Calculated properties

Q: What does r2SCAN+rVV10 with independent particles and HSE06's gap, where absorption reaches 1 per μm give for WSi2P4 (space group P63/mmc)?
A: The photon energy at α = 1 × 10⁴ cm⁻¹ is 0.76 eV.

Task: estimate the r2SCAN, from the optical spectrum result for MgPt (space group P4/mmm) (wavelength: 633, thickness: 10).
Answer: conduction-electron plasma energy 7.27 eV

Q: What does an independent-particle absorption spectrum (r2SCAN, shifted to HSE06's gap) give for CsInF2 (space group C2/c, #15)?
A: The Δn(589 nm) is 0.230, the optical constant n at 589 nm is 1.95 and the calculated blueshift of the optical absorption onset from the electronic band gap is 0.19 eV.

Task: estimate the r2SCAN result for RaHBr (space group P4/nmm).
Answer: maximum phonon frequency ω_max at the Gamma point (no NAC) 831 cm-1, frequency ω of the phonon with the highest infrared intensity 683 cm-1, relative contribution of the strongest band to the total infrared intensity 70 %, IIR of the most intense line 2482 km/mol per formula unit and total IR intensity per unit volume 42.64 km/mol per Å³